Rh$_5$Ni, (110)-cut slab, roughly 8 Å in thickness, a {100} face of the cubic parent, outermost nickel substituted with cobalt
functional: r2SCAN
remark: doubtful
work function: 5.0 eV

SrZn$_2$In (R3m), neutral missing zinc atom ($\mathrm{v_{Zn}}$) (6-fold site), 32-atom supercell, referenced to the pure elements
functional: r2SCAN+D3(BJ)-ATM
formation energy: 0.9 eV

ilmenite-type ZnGeO3 (R-3)
functional: r2SCAN0
computed widest gap near the Fermi level: 5.650 eV
computed gap between filled and empty levels: 5.650 eV

MnNiSn(10$\bar{1}$0) slab (P6$_3$/mmc), 11.2 Å slab
functional: HSE06
density of states within about 0.2 eV of the Fermi level: 0.273 states/eV per atom
spin polarisation near the Fermi level: -17.74 %
largest spin moment on one atom: 4.346 μB

cadmium germanium phosphide chalcopyrite, substitutional vanadium on the germanium site, substitution level 1/8
functional: HSE06
lattice constant a: 5.752 Å
lattice constant c: 10.87 Å
mean distance from the doped site to its 4 nearest neighbours: 2.309 Å
change in volume per atom: -0.071 %

RaAs$_2$O$_6$(10$\bar{1}$1) slab (P$\bar{3}$1m), 10.4 Å slab
functional: HISS+SOC
computed band gap: 5.8 eV

ordered Mg$_{0.5}$Zn$_{1.5}$La (P4/mmm)
functional: r2SCAN
volume: 23 Å³/atom

Sc$_2$HfGe$_2$(1 0 0) slab (P4/mbm), 10.7 Å slab
functional: PBEsol
density of states within about 0.2 eV of the Fermi level: 1.290 states/eV per atom

In$_7$PAsSb$_5$ (P1), substitutional selenium on the antimony site ($\mathrm{Se_{Sb}}$) (site 4 of 5), substitution level 1/10
functional: HSE06
computed gap between filled and empty levels: 0.000 eV

TaIr (P4/mmm)
functional: HSE06
density of states within about 0.2 eV of the Fermi level: 0.617 states/eV per atom
mean Fermi velocity: 7.417 10⁵ m/s

KMgBi (P4/nmm), neutral Mg vacancy, 24-atom cell, from the pure elements
functional: PBEsol
remark: doubtful
formation energy: 2.1 eV

MnCoPt$_2$Ni$_2$(0 0 1) slab (P2/m), 19.0 Å slab
functional: PBEsol
work function: 5.1 eV

Ge$_8$SSe$_3$Te$_4$ (Pm), neutral tellurium-on-selenium antisite defect ($\mathrm{Te_{Se}}$) (site 2 of 3), 32-atom supercell
functional: r2SCAN+rVV10
mean outward shift of the defect site's first shell of neighbours: 0.124 Å
largest shift of a host atom: 0.133 Å

Al$_6$P$_2$As$_3$Sb (P3m1), substitutional germanium on the arsenic site ($\mathrm{Ge_{As}}$) (site 3 of 3), substitution level 1/9
functional: HSE06
substitution energy: 2.0 eV

Ca$_3$Ni$_7$Si$_2$ (C2/m), substitutional lanthanum on the calcium site ($\mathrm{La_{Ca}}$) (16-fold site), substitution level 1/9
functional: PBEsol
lattice constant a: 8.864 Å
lattice constant b: 5.122 Å
lattice constant c: 8.164 Å
mean distance from the doped site to its 16 nearest neighbours: 3.051 Å
change in volume per atom: 0.508 %

MoAl$_{12}$ (Im$\bar{3}$)
functional: PBEsol
remark: doubtful
density of states within about 0.4 eV of the Fermi level: 0.320 states/eV per atom

HgZn4S3Te2 (R3m)
functional: PBEsol+D3(BJ)
lowest optical phonon at the zone centre (negative if imaginary): 23.85 cm⁻¹

HfAu$_2$Al (Fm$\bar{3}$m), substitutional platinum on the gold site ($\mathrm{Pt_{Au}}$), substitution level 1/16
functional: HSE06
remark: doubtful
density of states within about 0.4 eV of the Fermi level: 0.207 states/eV per atom

MgPb2S2Se (I4/mmm)
functional: r2SCAN
lattice constant a: 4.136 Å
lattice constant c: 17.49 Å

aluminum (I4/mmm), substitutional iridium atom ($\mathrm{Ir_{Al}}$), x_Ir = 6.25%
functional: PBEsol
lattice constant a: 2.805 Å
lattice constant c: 3.967 Å
mean distance from the doped site to its 12 nearest neighbours: 2.775 Å
change in volume per atom: -3.485 %

Mn9SiGe2 (P-3m1)
functional: PBEsol+DMFT
largest lasting moment of a d shell in the paramagnet: 2.701 μB
largest instantaneous moment of a d shell: 3.111 μB

Hf$_4$Zr$_2$GaBi$_2$ (Amm2)
functional: LAK
remark: doubtful: it includes the strain energy of another functional's geometry
energy of mixing from Hf6GaBi2 and Zr6GaBi2 in the P-62m structure: -35.64 meV/atom

ordered PtS$_{1.5}$Se$_{0.5}$, two-dimensional (2D) nanosheet
functional: HSE06
electron affinity: 4.3 eV

CuZnAs(0001) slab (P$\bar{3}$m1), 21.6 Å slab
functional: MVS
computed band gap: 0.0 eV

Mg3Y4Ga (P4/mmm), Ag substituting for Mg (next to 6 Mg and 8 Y), 1 in 12
functional: r2SCAN
lattice constant a: 3.725 Å
lattice constant c: 15.01 Å
mean distance from the doped site to its 14 nearest neighbours: 3.461 Å
change in volume per atom: -1.030 %

In$_4$AlN$_2$As$_3$ (P1), neutral missing arsenic atom ($\mathrm{v_{As}}$) (site 1 of 3), 30-atom supercell, referenced to the pure elements
functional: HSE06
remark: doubtful: it includes the strain energy of another functional's geometry
formation energy: 1.0 eV

Si$_8$C$_7$Ge (F$\bar{4}$3m), substitutional phosphorus on the carbon site ($\mathrm{P_{C}}$) (site 2 of 2), substitution level 1/28
functional: HSE06
remark: doubtful: the moment doesn't fit the electron count, so bands are partly filled on this k-mesh
computed gap between filled and empty levels: 0.000 eV
net spin moment of the cell: 0.750 μB
largest spin moment on one atom: 0.006 μB

RuRh$_2$Pt(1 0 0) slab (I4/mmm), 5.7 Å slab
functional: LDA
density of states within about 0.2 eV of the Fermi level: 1.385 states/eV per atom

ZrSn$_2$Se$_6$ (P$\bar{3}$1c)
functional: rev-vdW-DF2
density of states within about 0.4 eV of the Fermi level: 0.383 states/eV per atom

SiSb$_2$Te$_4$ (R$\bar{3}$m), two-dimensional (2D) nanosheet, number of layers: 2
functional: HSE06
electron effective mass: 0.08 m_e

Mg$_2$Zn$_2$Al(1 0 0) slab (P4/mbm), 6.6 Å slab
functional: HSE06
work function: 3.7 eV

ordered Si$_{0.5}$Ge$_{0.25}$Sn$_{0.25}$ (P3m1), neutral missing germanium atom ($\mathrm{v_{Ge}}$) (next to 1 Si and 3 Sn), 36-atom supercell
functional: LDA
remark: doubtful
net spin moment of the cell: 0.001 μB
largest spin moment on one atom: 0.000 μB